Computed values

amorphous SiO2 with 4.1 OH per nm², reaction [C2H3O2]* + Ru(dmbd)(CO)3 → [C2H3O2]Ru(dmbd)(CO)2* + CO (Ru(dmbd)(CO)3 = tricarbonyl(2,3-dimethylbutadiene)ruthenium) at a full inhibitor layer of acetic acid (bound by AcOH + OH* → C2H3O2* + H2O; 3.4 per nm²), less one molecule per cell,, 1.45 nm² cell, gas at 10 Pa by transition-state theory on rev-vdW-DF2//r2SCAN+rVV10 (remark: not checked against measurements; an unconfirmed saddle; one patch of a glass that a learned potential made; the slab has a lower form; with estimated vibrations) -> log10 of the net rate per site in s⁻¹ at 150 °C, for this reaction in the absence of competing ones -14.1, log10 of the net rate per site in s⁻¹ at 250 °C, for this reaction in the absence of competing ones -11.5, log10 of the net rate per site in s⁻¹ at 350 °C, for this reaction in the absence of competing ones -9.8